Computed values

Within PBEsol on HSE06 geometries, a P_Si-V_C pair in zinc-blende SiC (3C polytype, charge +2, spin 1/2, about C3v symmetry, nucleus: Si with 4 C at 1.88 to 1.91 Å, 6.27 Å from the atom with the most spin, mean of 3 alike) is found to have a ∫(ρ↑ − ρ↓) dV over the atom's Voronoi cell of 0.005 electrons.
Within DD-RSH-CAM, interstitial As in MgZn3Se4 (P-43m) (an ordered alloy) (remark: a lower state may be missing; the guest may have taken a host atom's site; a further charge may be stable; this method missed its lab check) is found to have a most positive thermodynamically stable charge state of 3 e.